DFT results

We ran r2SCAN+rVV10 on a top Ti atom (originally bonded to 4 O and 2 F) carrying 2 HCOO (the surface has 2 F fewer) on fluorinated anatase TiO2 (101) slab with 10.3 F atoms per square nanometre (1.16 nm² cell) and found that its Bader charge of the Ti atom is 2.38 e, its Σq_Bader over the ligands is -1.17 e, its outward relaxation of the Ti atom is 0.70 Å, its shortest Ti-surface bond distance, d_min is 1.94 Å and its no. of Ti-surface bonds left is 3. When an interstitial Ti atom in ordered Mg0.125Zn0.875Se [F-43m] (an ordered alloy) is calculated with DFT-r2SCAN, the Q_Bader(Ti), q = +4 is 1.65 e, the Q_Bader(Ti), q = +3 is 1.51 e, the Q_Bader(Ti), q = +2 is 1.35 e and the Q_Bader(Ti), q = +1 is 1.09 e.